DFT results

[DFT-LDA] Y2RuMg (space group P4/mmm, No. 123): density of states within about 0.2 eV of the Fermi level = 0.742 states/eV per atom, mean Fermi velocity = 3.278 10⁵ m/s
[DFT-LDA] TlMgInI2Br4 (space group C2) (remark: doubtful: it relaxed to a cell whose proportions differ from the given one's by over 8%): formation energy = -1.43 eV/atom
[r2SCAN meta-GGA] La4S2TeSeH4 (space group C2/m, No. 12), -0.75% biaxial strain in the (010) plane (remark: without LO-TO splitting): highest zone-center phonon = 1078 cm-1
[DFT (PBEsol)] CuAg3Zn4 (space group P4/mmm, No. 123): volume = 14.4 Å³/atom
[PBE0-1/3] SrNb2O6 (space group Pbam, No. 55): bulk modulus = 129 GPa
[AK13] NaAsTe2 (space group R3m): hole mass (harmonic mean over directions) = 0.669 m_e
[rVV10] CuAlS2 (space group Pm, No. 6), at 0.5 GPa: lowest optical phonon at the zone centre (negative if imaginary) = 55.21 cm⁻¹
[DFT (PBEsol)] Zn2Y (space group Fd-3m, No. 227): electron-phonon coupling constant λ = 0.535, electrons' mean free path at 300 K = 3.920 nm